DFT results

vdW-DF-C09 gives the Sn_Y defect in InSe2Y (R-3m, #166) (1/7 substitution) (remark: doubtful: it includes the strain energy of another functional's geometry) a substitutional energy of 3.99 eV. DFT (r2SCAN) gives the Ag_Cu defect in CuLa3S7Sn (P63, #173) (1/4 substitution) a substitutional energy of 0.44 eV. r²SCAN+rVV10 predicts that vanadium on the chromium site in CoCrMgS4 (Imma, #74) (1/4 substitution) has a substitutional energy of -0.13 eV. BEEF-vdW gives the Te_Br defect (site 2 of 2) in Br2CaH2O2Pb (Cm, #8) (1/8 substitution) (remark: doubtful: it includes the strain energy of another functional's geometry) a substitutional energy of 2.91 eV. hybrid DFT (HSE06) predicts that the Re_Ta defect in bcc Ta (1/32 substitution) (remark: doubtful: it includes the strain energy of another functional's geometry) has a substitutional energy of -1.30 eV. DFT (r2SCAN) gives Na substituting for Ca in CaIn2Ge2 (P-3m1) (1 in 6) a substitutional energy of 1.41 eV. PET-OMat-S (machine-learned potential) predicts that the Rb_Ba defect in K2NiF4-type Ba2O4Zr (1/10 substitution) has a substitutional energy of 3.42 eV. DFT (PBEsol) predicts that the Al_Pt defect in Ba2Ga4PtZn3 (P-4m2, #115) (1/4 substitution) (remark: doubtful) has a substitutional energy of 0.74 eV. hybrid DFT (HSE06) predicts that the Sn_In defect (site 2 of 3) in GaIn5N6 (P2, #3) (1/10 substitution) (remark: doubtful: it includes the strain energy of another functional's geometry) has a substitutional energy of 0.75 eV. DFT (r2SCAN) predicts that the P_S defect (3-fold site) in Ag2Cr2S6Si (C2/m, #12) (1/18 substitution) (remark: not the ground state) has a substitutional energy of 1.90 eV. hybrid DFT (HSE06) predicts that P substituting for Te (site 2 of 2) in Sn6S2SeTe3 (C2/m) (1 in 9) (remark: doubtful: it includes the strain energy of another functional's geometry) has a substitutional energy of 0.68 eV. PET-MAD-S 1.6 (machine-learned potential) gives the P_C defect in tetragonal C2Y (1/16 substitution) a substitutional energy of 0.43 eV. DFT (PBEsol) predicts that the S_Se defect (site 1 of 8) in SbSe2Tl (P1, #1) (1/16 substitution) has a substitutional energy of -0.07 eV. hybrid DFT (HSE06) predicts that the Ga_Al defect (site 3 of 3) in Al3HfNi4 (P4/mmm, #123) (1/12 substitution) has a substitutional energy of 0.54 eV. SOGGA gives the O_N defect in Ba2BiNRh (P4/mmm, #123) (1/6 substitution) (remark: doubtful: it includes the strain energy of another functional's geometry) a substitutional energy of -2.34 eV. rVV10 gives the Cd_Bi defect in BiSbU (P4/nmm, #129) (1/8 substitution) (remark: doubtful: it includes the strain energy of another functional's geometry) a substitutional energy of -0.11 eV.